Calculated properties

At the PBEsol level, Ta8Cr (I4/mmm) (remark: without LO-TO splitting) shows a top zone-centre optical mode of 196 cm^-1.

At the PBEsol level, HfIr5Al4 (P4/mmm) (remark: without LO-TO splitting) shows a top zone-centre optical mode of 448 cm^-1.

At the PBEsol level, LaPd₄Sn₂ (I4/mcm) (remark: without LO-TO splitting) shows a top zone-centre optical mode of 219 cm^-1.

According to PBEsol, Rh₄Co₅ (I4/mmm) (remark: without LO-TO splitting) has a top zone-centre optical mode of 267 cm^-1.

At the PET-MAD-S 1.6 (machine-learned potential) level, Fr₂RbLuF₆ (Fm3̄m) (remark: without LO-TO splitting) shows a top zone-centre optical mode of 481 cm^-1.

According to PBEsol, Nb₃Cu₂ (I4/mmm) (remark: without LO-TO splitting) has a top zone-centre optical mode of 255 cm^-1.

At the PBEsol level, Ti2Nb2CN3 (P4/mmm) (remark: without LO-TO splitting) shows a top zone-centre optical mode of 691 cm^-1.

At the r2SCAN level, MnRh₅Cu₂ (I4/mmm) (remark: doubtful; without LO-TO splitting) shows a top zone-centre optical mode of 249 cm^-1.

At the PBEsol level, Hf₃RhCo₂ (P4/mmm) (remark: without LO-TO splitting) shows a top zone-centre optical mode of 167 cm^-1.

At the PBEsol level, CsRb₄I₅ (Immm) (remark: without LO-TO splitting) shows a top zone-centre optical mode of 85 cm^-1.

At the PET-MAD-S 1.6 (machine-learned potential) level, Ta₅Au (Cmmm) (remark: without LO-TO splitting) shows a top zone-centre optical mode of 163 cm^-1.

According to SevenNet-l3i5 (machine-learned potential), HfTeH2 (R3m) (remark: without LO-TO splitting) has a top zone-centre optical mode of 1315 cm^-1.

At the PBEsol level, Ba3Mg2In7 (R-3m) (remark: without LO-TO splitting) shows a top zone-centre optical mode of 249 cm^-1.

According to PBEsol, CsK₂Cl₃ (Immm) (remark: without LO-TO splitting) has a top zone-centre optical mode of 152 cm^-1.

According to rVV10, Sn2PtS4Se2 (Cm) (remark: doubtful: it relaxed to a cell whose proportions differ from the given one's by over 8%; without LO-TO splitting) has a top zone-centre optical mode of 306 cm^-1.

According to MACE-MPA-0 (machine-learned potential), LaRuIrGa₂ (I4̄m2) (remark: without LO-TO splitting) has a top zone-centre optical mode of 225 cm^-1.

At the PET-OMAD-S (machine-learned potential) level, LaScCu₄ (P6/mmm) (remark: doubtful: it relaxed to a cell whose proportions differ from the given one's by over 8%; without LO-TO splitting) shows a top zone-centre optical mode of 200 cm^-1.

According to rVV10, Ni₂SeS₃ (P3̄m1) (remark: without LO-TO splitting) has a top zone-centre optical mode of 333 cm^-1.

According to SevenNet-l3i5 (machine-learned potential), Al2Si2O7 (P21/c) (remark: without LO-TO splitting) has a top zone-centre optical mode of 1173 cm^-1.

According to PBEsol, Pd₃AuBi₆Sb₂ (R3̄) (remark: without LO-TO splitting) has a top zone-centre optical mode of 173 cm^-1.

According to MACE-MPA-0 (machine-learned potential), InGeGaTe₃ (P3m1) (remark: without LO-TO splitting) has a top zone-centre optical mode of 134 cm^-1.

At the PBEsol level, TiNbV (P4/nmm) (remark: without LO-TO splitting) shows a top zone-centre optical mode of 261 cm^-1.

At the PBEsol level, ZnCN2 (R-3m) (remark: without LO-TO splitting) shows a top zone-centre optical mode of 2073 cm^-1.

According to Stillinger-Weber (force field), Cd3SSeTe (Cc) (remark: without LO-TO splitting) has a top zone-centre optical mode of 349 cm^-1.